First-principles data

r2SCAN+rVV10 predicts that MoN(0001) covered by Pt(111) (remark: this method failed its lab check) has a work of separation (WoS) of 2.98 J m⁻², a min(W_sep, 2γ_metal) of 2.98 J m⁻² and a wetting angle of 65 °. r2SCAN+rVV10 with HSE06 band edges gives La2O2Se(0001) on a RbSmO2(0001) substrate (remark: 4f levels left out) an E_v(La2O2Se) - E_v(RbSmO2) of -1.96 eV and an E_c(La2O2Se) - E_c(RbSmO2) of -3.58 eV. r2SCAN+rVV10 gives a Cd(10-10)/CdSnP2(100) stack (remark: this method failed a lab check: work of separation) a work of interfacial separation of 0.98 J m⁻². HSE06 predicts that P-4m2 AlInAs2(100) [zincblende (110)] on F-43m InP(110) (remark: not checked against measurements) has an E_v(AlInAs2) - E_v(InP) of 0.26 eV and an E_c(AlInAs2) - E_c(InP) of 0.28 eV. r2SCAN+rVV10 with HSE06 band edges predicts that InPO4(011) on a Fe2O3(01-12) substrate has an E_v(InPO4) - E_v(Fe2O3) of -1.18 eV and an E_c(InPO4) - E_c(Fe2O3) of -0.10 eV. r2SCAN+rVV10 gives a SmRh(110)/ZnFe2O4(110) stack a shortest nearest-neighbor distance across the interface of 2.13 Å and an interface dipole Δ of -1.54 eV. r2SCAN+rVV10 gives P63/mmc Ti2AlN(0001) on P-3m1 BaMg2As2(0001) a shortest nearest-neighbor distance across the interface of 2.66 Å and an interface dipole Δ of 2.13 eV. r2SCAN+rVV10 with HSE06 band edges predicts that monolayer ZrSe3 on Au(100) (remark: the sheet didn't stay whole; this method failed a lab check: a barrier's change between two contacts, against spectra) has an n-type Schottky barrier height of 0.509 eV and a p-type Schottky barrier height of 0.714 eV. r2SCAN+rVV10 predicts that a WC(11-20)/rhombohedral Ga2O3(0001) stack has a shortest nearest-neighbor distance across the interface of 2.06 Å and an interface dipole Δ of 0.30 eV. r2SCAN+rVV10 gives a NiSi(111)/Cu2SiS3(010) stack a shortest nearest-neighbor distance across the interface of 2.13 Å and an interface dipole Δ of -0.81 eV. r2SCAN+rVV10 predicts that an YAg(110)/InSb(110) stack has a shortest nearest-neighbor distance across the interface of 2.79 Å and an interface dipole Δ of -0.93 eV. r2SCAN with HSE06 band edges predicts that LaC2 on c-BN(110) (remark: this method failed its lab check) has an n-type Schottky barrier height of 1.97 eV and a p-type Schottky barrier height of 3.81 eV. r2SCAN+rVV10 with HSE06 band edges predicts that Pa-3 PdSb2(110) on Fm-3m MgS(100) (remark: this method failed a lab check: a barrier's change between two metals on one substrate) has an n-type Schottky barrier height of 2.06 eV and a p-type Schottky barrier height of 1.77 eV. r2SCAN gives a Ta2Si/InAs(110) Schottky junction an interfacial energy γ of 1.51 J m⁻². r2SCAN with HSE06 band edges gives Ru2Si on Si(001), with segregated Al (remark: this method failed its lab check) an n-type Schottky barrier height of 0.69 eV and a p-type Schottky barrier height of 0.43 eV. r2SCAN+rVV10 with HSE06 band edges gives KLuS2(0001) on an InSb(110) substrate an E_v(KLuS2) - E_v(InSb) of 0.41 eV and an E_c(KLuS2) - E_c(InSb) of 3.61 eV. r2SCAN+rVV10 gives P4/nmm LaOCl(001) on Fm-3m Au(100) (remark: this method missed its lab check) a film's through-thickness static dielectric constant κ of 10.5. r2SCAN+rVV10 gives a Ru(0001)/CaMg2N2(0001) stack (remark: this method failed a lab check: work of separation) a work of interfacial separation of 1.45 J m⁻². r2SCAN predicts that a HfNi2Ga/β-Ga2O3(100) Schottky junction has an interfacial energy γ of -0.99 J m⁻². r2SCAN with HSE06 band edges gives largely disordered BaNb/a-Al2O3, interfacial oxygen 7 nm⁻² (remark: a learned potential made the glass; doubtful) a p-type Schottky barrier height of 5.174 eV. r2SCAN+rVV10 with HSE06 band edges gives Cs2PbCl6(100) on a rhombohedral Ga2O3(01-12) substrate an E_v(Cs2PbCl6) - E_v(Ga2O3) of -0.19 eV and an E_c(Cs2PbCl6) - E_c(Ga2O3) of -2.40 eV. r2SCAN with HSE06 band edges gives a PdGe/β-Ga2O3(001) Schottky junction (remark: this method failed its lab check) an n-type Schottky barrier height of 1.04 eV and a p-type Schottky barrier height of 3.14 eV. r2SCAN predicts that a NiP3/AlGaAs2(001) Schottky junction has an interfacial energy γ of 0.82 J m⁻². r2SCAN+rVV10 with HSE06 band edges predicts that Ba3As14(010) on an AgAlSe2(110) substrate has an E_v(Ba3As14) - E_v(AgAlSe2) of 0.23 eV and an E_c(Ba3As14) - E_c(AgAlSe2) of -0.33 eV.